Cs₂RbSbO₃ [P2₁3, no. 198] was studied in r²SCAN, where its D_calc equals 4.74 g/cc, its decomposition energy ΔEd (compound minus competing phases) equals 6 meV atom⁻¹ and its cohesive energy per atom equals 3.52 eV per atom.

Within r²SCAN, BiBO3 [R-3c] is found to have a D_calc of 6.82 g/cc, a decomposition energy ΔEd (compound minus competing phases) of 17 meV atom⁻¹ and a cohesive energy per atom of 5.37 eV per atom.

Within r2SCAN+rVV10, CaMgBiAs [I4/mmm] is found to have a D_calc of 5.53 g/cc, a decomposition energy ΔEd (compound minus competing phases) of 133 meV atom⁻¹, a cohesive energy per atom of 3.23 eV per atom and a density of states at the Fermi energy of 0.15 per eV per atom.

Within r²SCAN, Mg₂PtIn₂ [P4/mmm, no. 123] is found to have a D_calc of 7.71 g/cc, a cohesive energy per atom of 3.21 eV per atom and a density of states at the Fermi energy of 0.33 per eV per atom.

Within r²SCAN, InMo₃Se₃ [P6₃/m, no. 176] is found to have a D_calc of 6.66 g/cc, a decomposition energy ΔEd (compound minus competing phases) of -4 meV atom⁻¹ and a cohesive energy per atom of 4.36 eV per atom.

gold oxychloride [P2₁/c, no. 14] was studied in r2SCAN+rVV10, where its D_calc equals 7.22 g/cc, its decomposition energy ΔEd (compound minus competing phases) equals 52 meV atom⁻¹ and its cohesive energy per atom equals 2.93 eV per atom.

Within r²SCAN, Y₂₀Al₁₉B₁₈ [P-3m1, no. 164] is found to have a D_calc of 4.29 g/cc, a decomposition energy ΔEd (compound minus competing phases) of 38 meV atom⁻¹, a cohesive energy per atom of 5.16 eV per atom and a density of states at the Fermi energy of 0.40 per eV per atom.

LiSnBr₃ [Cm, no. 8] was studied in r2SCAN+rVV10, where its D_calc equals 4.10 g/cc, its decomposition energy ΔEd (compound minus competing phases) equals 52 meV atom⁻¹ and its cohesive energy per atom equals 3.05 eV per atom.

AuCN [P6mm] was studied in r2SCAN+D4, where its D_calc equals 7.42 g/cc and its decomposition energy ΔEd (compound minus competing phases) equals 376 meV atom⁻¹. In the lab, it shows a density of 7.12 g/cm³ (hexagonal).

Within r²SCAN, Li₂SrZrF₈ [I-4, no. 82] is found to have a D_calc of 3.92 g/cc, a decomposition energy ΔEd (compound minus competing phases) of 4 meV atom⁻¹ and a cohesive energy per atom of 5.31 eV per atom.

Within r²SCAN, lithium nitridoferrate(II) [C2/m, no. 12] is found to have a D_calc of 2.57 g/cc and a cohesive energy per atom of 3.26 eV per atom.

ScAlC [Cmcm, no. 63] was studied in r²SCAN, where its D_calc equals 3.27 g/cc, its decomposition energy ΔEd (compound minus competing phases) equals -1 meV atom⁻¹, its cohesive energy per atom equals 5.68 eV per atom and its density of states at the Fermi energy equals 0.12 per eV per atom.